Simulation summary

| Compound | Space group | System | Theory | Result |
|---|---|---|---|---|
| tetragonal Li₂SrGeS₄ | I4̄2m | (001) biaxial strain, ε∥ = +1.6%, ε⊥ = 0 | DFT (LDA) | static εr 9.9 |
| orthorhombic nickel digermanide (NiGe₂) | Cmce | - | revTPSS | DOS within ~0.4 eV of EF 0.373 states/eV per atom |
| monoclinic TiTaMo₄ | P2/m | - | DFT (LDA) | DOS within ~0.2 eV of EF 0.715 states/eV per atom |
| monoclinic PtPdNi₂Si₄ | Pm | under uniaxial strain of +1.5% in the [010] direction | DFT-PBEsol | lattice parameter a 5.321 Å; lattice parameter b 3.469 Å; length of lattice vector c 5.757 Å; density 8.301 g/cc; average distance from each atom to its closest neighbor 2.320 Å; shortest Si–neighbor distance in the first coordination shell 2.296 Å |